| crystal | symmetry | case | functional | remark | result |
|---|---|---|---|---|---|
| tetragonal NbAs | No. 109 | free-standing 2.95 nm thick (001) film, 20 atomic layers, unlike faces with the top one Nb-terminated, with 8.3 O atoms/nm² adsorbed in an ordered layer on the top face, 300 K, current along the less conductive in-plane <100> axis, by projection on atomic spheres | DFT-r2SCAN | - | share of the ballistic conductance (on the adsorbed O) 1.5 %; share of the ballistic conductance (layer 1 from the top, Nb) 32.9 %; share of the ballistic conductance (layer 2 from the top, As) 1.5 %; share of the ballistic conductance (layer 3 from the top, Nb) 6.5 %; share of the ballistic conductance (layer 4 from the top, As) 0.7 %; share of the ballistic conductance (layer 5 from the top, Nb) 4.2 % |
| cubic W | No. 229 | free-standing 1.12 nm thick (110) film, 5 atomic layers, with 7 Cl atoms/nm² adsorbed in an ordered layer on the top face, 300 K, current along [1-1-1], by projection on atomic spheres | DFT-r2SCAN | the adsorbed atoms are so close that they probably repel and overlap | share of the ballistic conductance (on the adsorbed Cl) 1.9 %; share of the ballistic conductance (layer 1 from the top) 24.6 %; share of the ballistic conductance (layer 2 from the top) 13.7 %; share of the ballistic conductance (layer 3 from the top) 14.3 %; share of the ballistic conductance (layer 4 from the top) 14.1 %; share of the ballistic conductance (layer 5 from the top) 31.5 % |
| ZrSi2 | Cmcm | free-standing 0.83 nm diameter [100] nanowire, 12 atoms per repeat, as Zr4Si8, 300 K, current along the wire, by projection on atomic spheres | DFT-r2SCAN | partly reconstructed from the ideal cut | share of the ballistic conductance (on the undercoordinated atoms) 96.0 % |
| cubic Rh | No. 225 | free-standing 1.21 nm thick (110) film, 9 atomic layers, with 9.8 N atoms/nm² adsorbed in an ordered layer on the top face, 300 K, current along [1-10], by projection on atomic spheres | DFT-r2SCAN | magnetic here, unlike the bulk, perhaps spuriously; functionals differ widely on its moments | share of the ballistic conductance (layer 6 from the top) 13.0 %; share of the ballistic conductance (layer 7 from the top) 10.0 %; share of the ballistic conductance (layer 8 from the top) 10.6 %; share of the ballistic conductance (layer 9 from the top) 11.4 % |
| Nb3Al | Pm-3n | free-standing 1.09 nm thick (111) film, 15 atomic layers, both faces Al-terminated, 300 K, current along [10-1], by projection on atomic spheres | DFT-r2SCAN | - | share of the ballistic conductance (layer 13 from the top, Al) 0.4 %; share of the ballistic conductance (layer 14 from the top, Nb) 14.6 %; share of the ballistic conductance (layer 15 from the top, Al) 0.6 % |
| orthorhombic TiSi | No. 62 | free-standing 1.95 nm thick (100) film, 24 atomic layers, both faces Ti-terminated and cut 0.86 Å above the next Si layer, 300 K, current along [010], by projection on atomic spheres | DFT-r2SCAN | very sensitive to the Fermi level | share of the ballistic conductance (layer 7 from the top, Si) 0.4 %; share of the ballistic conductance (layer 8 from the top, Ti) 6.9 %; share of the ballistic conductance (layer 9 from the top, Ti) 6.6 %; share of the ballistic conductance (layer 10 from the top, Si) 0.4 %; share of the ballistic conductance (layer 11 from the top, Si) 0.5 %; share of the ballistic conductance (layer 12 from the top, Ti) 6.5 % |
| cubic OsSi | No. 221 | free-standing 0.94 nm diameter [111] nanowire, 28 atoms per repeat, as Os14Si14, 300 K, current along the wire, by projection on atomic spheres | DFT-r2SCAN | - | share of the ballistic conductance (on the undercoordinated atoms) 86.0 % |